Computed values

[HSE06] dhcp palladium, uniaxial strain ε = +1.6% along [112̄0]: calculated energy band gap = 0.0 eV [experimental value: unstrained Pd (Fm-3m): band gap 0 eV (a metal, no gap)]
[r2SCAN+rVV10+SOC] trigonal GaAl₃As₂Sb₂ [P3m1], sheared by +1.12% between the [0001] and [112̄0] axes: calculated energy band gap = 0.0 eV
[GLLB-SC] hexagonal AlB₂N₃ [P6₃mc], at a pressure of 4 GPa: calculated energy band gap = 6.5 eV
[vdW-DF2] In2Ga2AsSb3 [Pmm2]: calculated energy band gap = 0.0 eV
[HSE06] rhombohedral Pb₂Cd₂S₃Se [R3̄m], sheared by +2.4% between the [11̄00] and [0001] axes: calculated energy band gap = 1.2 eV
[HSEsol] hexagonal Ca₃ZnAl₃In₂ [P6̄2m]: calculated energy band gap = 0.0 eV
[vdW-DF-cx] trigonal WHfS₃Se [P3m1]: calculated energy band gap = 0.0 eV
[PBEsol] orthorhombic V₂MoO₈ [Cmm2], uniaxial strain ε = -2% along [001]: calculated energy band gap = 0.7 eV